First-principles data

GeSi2 (Imma), -1% uniaxial strain along [010] by r²SCAN -> longest Ge bond length in the first coordination shell 2.433 Å, average transverse strain 0.192 %
W5Mo2 (R-3m) by PBEsol (remark: without LO-TO splitting) -> top zone-centre optical mode 236 1/cm
TiNa2O3 (Imm2) by PBEsol -> Voigt–Reuss–Hill shear modulus 43.56 GPa, E_Hill 107.1 GPa, Poisson's ratio (Hill) 0.230, longitudinal sound velocity vl (polycrystalline) 6.112 km s⁻¹, transverse acoustic velocity vT in polycrystalline form 3.620 km s⁻¹
SnGe5C2 (Cmm2), at 6 GPa by PBEsol -> cell volume per atom 16.8 Å^3/atom